Crystal	Space group	System	Method	Remark	Result
NaAg$_2$TlSe$_2$	No. 164	-	PBEsol	-	volume 23.4 Å³/atom
AsF$_3$	No. 40	-	GW (G0W0 from HSE06)	-	calculated smallest direct gap 9.944 eV; median energy of the optical transitions 14.29 eV
La$_3$Rh$_4$Sn$_4$	No. 71	-	LAK	doubtful: it includes the strain energy of another functional's geometry	formation energy -0.76 eV/atom
W$_6$AgSe$_8$	No. 148	cell parameters taken from Cr$_6$AgSe$_8$	PBEsol	-	bulk modulus 178 GPa
Al$_5$InP$_2$As$_4$	No. 156	+1% strain applied along the [1$\bar{1}$00] axis	PBEsol	-	volume 23.0 Å³/atom
ZrWCoSi$_2$	No. 119	(001)-plane biaxial strain: +3%	PBEsol	-	lattice constant a 3.844 Å; lattice constant c 10.37 Å; density 8.455 g/cm³; mean distance to the nearest neighbour 2.471 Å; shortest distance from Zr to its first shell of neighbours 2.951 Å; longest distance from Zr to its first shell of neighbours 2.951 Å
InMn2Rh3	P4/mmm	+1.6% uniaxial strain along [001]	PBEsol+SOC	-	density of states within about 0.2 eV of the Fermi level 0.631 states/eV per atom; largest spin moment on one atom 3.418 μB; largest orbital moment on one atom, in size 0.028 μB
Sn2MgO3	Pmn21	+2% biaxial strain in the (001) plane, other dimensions held	r2SCANh	-	onset of strong absorption (10 per μm) 2.685 eV; reflectance at 589 nm 17.83 %; refractive index at 589 nm 2.462; extinction coefficient at 589 nm 0.000; refractive index at 193 nm 1.651; extinction coefficient at 193 nm 0.868